| Formula | Symmetry | System | Theory | Remark | Result |
|---|---|---|---|---|---|
| SnGePb3Si3 | Cm | - | r2SCAN | doubtful: the cell and its end members may not have kept one structure | energy of mixing from SnGeSi6 and SnGePb6 in the P-42m structure 168.7 meV/atom |
| HfIrCoIn | F-43m | (110) facet, 4.5 Å thin film | HSE06 | - | spin polarisation near the Fermi level -3.67 %; largest spin moment on one atom 1.667 μB |
| Zr3RuO | Cmcm | - | PBEsol | - | formation energy -1.36 eV/atom |
| In4AlAsSb4 | Imm2 | P incorporated on the Sb sublattice (site 2 of 4), 1/12 substitution | r2SCAN | - | lattice constant a 4.485 Å; lattice constant b 4.486 Å; lattice constant c 31.73 Å; mean distance from the doped site to its 4 nearest neighbours 2.595 Å; change in volume per atom -2.088 % |
| Ti2GaN | P63/mmc | In substituting for Ti, 1 in 16 | r2SCAN | - | substitution energy 3.92 eV |
| La2Ni3CuAs4 | P-4m2 | Li incorporated on the Cu sublattice, 1/4 substitution | PBEsol | - | density of states within about 0.4 eV of the Fermi level 0.380 states/eV per atom |
| AuAg4In | Cmmm | (010) facet, 12.5 Å thin film | HSE06 | doubtful | density of states within about 0.2 eV of the Fermi level 0.229 states/eV per atom |
| ZrCo3Si2 | P6/mmm | neutral C at an interstitial site, 36-atom supercell | r²SCAN+rVV10 | - | density of states within about 0.4 eV of the Fermi level 0.509 states/eV per atom |